Simulation summary

Si(100)-(2×1), with one H on each dimer atom, reaction Si-H* + AlEt3 → Si-Et* + AlHEt2 (ligand's swap with surface hydrogen), 1.18 nm² cell by transition-state theory on HSE06-D3(BJ)//r2SCAN+rVV10 with a ωB97M-V cluster correction (remark: not checked against measurements) => log10 k for the surface reaction of the adsorbed reactant (k in s⁻¹, 100 °C) -3.2, log10 k for the surface reaction of the adsorbed reactant (k in s⁻¹, 200 °C) -0.1, log10 k for the surface reaction of the adsorbed reactant (k in s⁻¹, 300 °C) 1.9, log10 k for the surface reaction of the adsorbed reactant (k in s⁻¹, 400 °C) 3.3
a-In–Ga–Zn–O with cation ratio In:Ga:Zn = 3:1:2, Ga atom (bonded to 4 O; to 5 O without the defect; 2.00 Å from the defect) at an O vacancy (charge +2; the missing O was bonded to 1 In, 1 Ga and 1 Zn; nearest metals Zn at 1.8 Å, Ga at 2.0 Å, In at 2.6 Å, In at 3.3 Å and In at 3.4 Å) by r2SCAN (remark: such values missed their lab check; a learned potential made the glass; the structure isn't a minimum in HSE06) => ⁷¹Ga QCC (C_Q) 20.0 MHz, quadrupole asymmetry parameter η 0.77
atomic N adsorbed on Mo(110) precovered with 2.3 acac per nm², 1.75 nm² cell, acac: acetylacetonate by r2SCAN+rVV10//rev-vdW-DF2 (remark: the same calculation in rev-vdW-DF2 missed its lab check on clean surfaces; the layer has a lower arrangement that the search missed; the clean surface's cell may differ in width) => ΔE_ads relative to the clean surface (positive = weaker adsorption) -0.03 eV
a-SiO₂ on a-InGaZnO₄, O atom (bonded to 1 H at 0.97 Å, 1 Ga at 1.86 Å and 1 In at 2.35 Å; bonded to the added H; 6.3 Å into the amorphous InGaZnO4 from the interface) at C on O's site with added H (charge +5; 5.2 Å into the amorphous InGaZnO4 from the interface) in a stack by r2SCAN ΔSCF on HSE06 geometries (remark: atoms' shifts narrowly missed their lab check; one small model of the interface; includes a wider rearrangement of the stack; an unsure alignment; atoms move off their sites) => change in the same atom's O 1s binding energy on introducing the defect 1.50 eV
Ti₅Si₃ (P6₃/mcm), vacancy-mediated migration of magnesium, on the Ti sublattice, in a pair with one Ti vacancy by PBEsol on r2SCAN geometries (remark: not checked against measurements; a structure wasn't relaxed in its final electronic state; activation energies built on it missed their lab check) => energy barrier for migration parallel to [001] 2.84 eV, upper bound on the migration barrier for three-dimensional diffusion 3.32 eV, maximum saddle-point energy of the dopant-moving jumps, with the lowest dopant–vacancy pair as zero 1.56 eV
α-cristobalite SiO₂ (101) with a trimethylsiloxy grafting density of 2.4 nm⁻² and a surface OH density of 2.4 nm⁻², N atom (in a molecule with no bond to the surface; bonded to C and Mo; one of 2 alike) of intact adsorbed Mo(NtBu)2(NMe2)2, surface coverage 0.61 nm⁻² by r2SCAN+rVV10 (remark: one of several forms of this termination) => N–C bond length 1.44 angstrom, N–Mo bond length 1.76 angstrom, z coordinate relative to the highest non-hydrogen atom of the slab without adsorbate 2.9 angstrom
amorphous Ga-Zn oxide (Ga:Zn = 2:1), O atom (neighbours Ga at 1.81 Å (which has 4 O), Zn at 1.90 Å (4 O), Zn at 1.90 Å (4 O); 3.13 Å from the defect) at an O vacancy (charge +2; the missing O was bonded to 2 Ga and 2 Zn; nearest metals Ga at 2.1 Å, Zn at 2.2 Å, Ga at 2.4 Å, Ga at 3.5 Å and Zn at 3.5 Å), 1 eV broadening, energy scale calibrated to ZnO's measured peak by r2SCAN with a full core hole (remark: such values missed their lab check; a learned potential made the glass; includes a lasting rearrangement of the glass) => O K-edge onset energy (σ = 0.25 Mb) 532.19 eV, O K-edge XAS centroid (528–548 eV) 538.69 eV, energy position E_max of the only O K-edge XAS maximum 537.6 eV
amorphous TiSi2O6, one HCl molecule, at one cell's bottleneck, in a ring of 3 Ti, 4 Si and 7 O atoms, centred 2.14 Å from the nearest atom of the undisturbed glass, closest contact H to O 1.67 Å by rev-vdW-DF2 on r2SCAN+rVV10 geometries (remark: not checked against measurements; a learned potential made the glass; for the intact gas, which may also react with the glass) => gas permeation barrier, taken as the maximum insertion energy along the easiest path through the glass with respect to the free gas 1.07 eV, ETS − E_min for diffusion (TS: highest point of the easiest path through the glass, min: lowest-energy site) 1.55 eV